compound, system, functional, remark, NQCC C_Q for ¹⁷O [MHz]
low-density amorphous InGaZnO4 (5.24 g/cm³), "O atom (bonded to 1 In, 1 Ga and 2 Zn at 1.92 to 2.25 Å), defect-free, quenched sample 2", HSE06 on r2SCAN geometries, such values missed their lab check; a learned potential made the glass, 1.74
amorphous InGaO_x (In/Ga = 1/1), "O atom (bonded to 1 In and 2 Ga; 2.78 Å from the defect) at interstitial H (charge -1; as H on metal; nearest metals Ga at 1.6 Å, In at 1.9 Å, Ga at 2.7 Å, In at 2.9 Å and Ga at 3.0 Å)", HSE06 on r2SCAN geometries, such values missed their lab check; a learned potential made the glass; usually not the lowest form at this charge, 5.25
"In-Ga-Zn oxide (amorphous, 1:3:2 metal atomic ratio)", "O atom (bonded to 1 In, 2 Ga and 1 Zn at 1.86 to 2.20 Å), defect-free, quenched sample 2", HSE06 on r2SCAN geometries, such values missed their lab check; a learned potential made the glass, -3.32
amorphous InZnO_x (In/Zn = 1/5), "O atom (bonded to 1 In and 3 Zn at 1.88 to 2.19 Å), defect-free, quenched sample 1", r2SCAN with semicore states, such values missed their lab check; a learned potential made the glass, -3.04